We ran r2SCAN+rVV10 on tetragonal BeCdP₄Sn₂ (space group I4̄) and found that its E_form is -0.21 eV atom⁻¹.
When tetragonal Fe₂Pt (space group I4/mmm) is calculated with r²SCAN, the E_form is -0.20 eV atom⁻¹.
We ran r²SCAN on tetragonal BiGe₂La₄ (space group I4̄2d) and found that its E_form is -1.02 eV atom⁻¹.
When BiInO2 (space group R-3m) is calculated with r2SCAN+rVV10, the E_form is -1.41 eV atom⁻¹.